2H-aluminum nitride, germanium-nitrogen pair (Ge_Al–Nᵢ), charge +1, spin 1/2, about Cs symmetry, nucleus: N with 1 N at 1.34 Å, 1 Ge at 1.83 Å and 1 Al at 1.88 Å, part of the defect and with the most spin | DD-PBE0 on HSE06 geometries | isotropic ¹⁴N hfcc 21.2 MHz | ¹⁴N dipolar HFCC A_dip (A∥ = A_iso + 2A_dip) 29.9 MHz | e²Qq/h (¹⁴N) -2.71 MHz | atomic spin population (Voronoi partitioning) 0.566 electrons
polar Pca2₁ phase of HfO₂ with 3.12 cat.% Ca and 3.12 cat.% W, unstressed, one Hf₃₀CaWO₆₄ SQS, uniform polarization inversion, SA-type oxygen displacement across the cation planes, Pbcm structure on the path | HSE06 on r2SCAN+rVV10 geometries (remark: not checked against measurements) | energy barrier to polarisation reversal, ΔEb 191.7 meV per formula unit
amorphous In-Ga-Zn oxide (In:Ga:Zn = 5:1:6), Zn atom (neighbours O at 1.92, 1.97, 1.97 and 2.04 Å; nearest metal Zn at 2.67 Å; 3.81 Å from the defect) at interstitial H (charge +1; as a hydroxyl; nearest metals Ga at 2.4 Å, In at 2.6 Å, Zn at 2.9 Å, In at 3.1 Å and In at 3.2 Å) | DFT-r2SCAN (remark: such values missed their lab check; a learned potential made the glass) | ⁶⁷Zn quadrupolar coupling constant C_Q 22.4 MHz | EFG tensor asymmetry 0.70
cubic yttria (Ia3̄), silicon-for-yttrium substitution, charge 0, spin 1/2, on the Y site with 6 O at a mean 2.28 Å, about C1 symmetry, nucleus: O with 4 Y at 2.25 to 2.30 Å, 4.2 Å from the atom with the most spin | DD-PBE0 on HSE06 geometries (remark: this charge is never the stable one) | a_iso(¹⁷O) -8.41 MHz | uniaxial hyperfine constant b of the oxygen-17 nucleus (A∥ = a + 2b) -1.88 MHz | ¹⁷O quadrupolar coupling constant CQ -0.82 MHz | atomic spin population (Voronoi partitioning) 0.036 electrons